Simulation summary

With WC, we obtain for ZnMg3Se4 (Cmmm, no. 65) a theoretical energy band gap of 0.4 eV.

Calculations on a (11-20) film of lithium indium disulfide (about 8 Å thick (on the ordered crystal's own axes)) with PBEsol yield a theoretical energy band gap of 2.5 eV.

Calculations on zinc-blende beryllium selenide with PBE yield a theoretical energy band gap of 2.7 eV. When BeSe (F-43m) is measured, the band gap is 4.0 eV.

With HSE06@PBE, we obtain for SnSi2GeO8 (C2) a theoretical energy band gap of 5.3 eV.

Calculations on elemental selenium (C2, no. 5) with HSE06@PBE yield a theoretical energy band gap of 1.6 eV. Experiment gives Se (P3121) a band gap of 1.8 eV (0 K).

Calculations on Cd3Zn3Se3TeS2 (Cm) with HSE06 yield a theoretical energy band gap of 1.9 eV.

Calculations on a (001) film of moly disilicide (about 8 Å thick) with optB86b-vdW yield a theoretical energy band gap of 0.0 eV.

With optB88-vdW, we obtain for the (100) face of BiInCuZr (P4/nmm, no. 129) (4.2 Å film) a theoretical energy band gap of 0.0 eV.

Calculations on a sheet of Sn2HfSe6 (C2/m, no. 12) (2 layers) with GLLB-SC yield a theoretical energy band gap of 0.8 eV.

With PBE, we obtain for the (100) surface of ZnTeO4 (Pnma) (9.7 Å film) a theoretical energy band gap of 0.0 eV.

Calculations on AlInMgO4 (R3m, no. 160) with optB86b-vdW yield a theoretical energy band gap of 2.5 eV.

With HSE06, we obtain for Cd2Mg2TeSe3 (C2, no. 5) a theoretical energy band gap of 2.4 eV.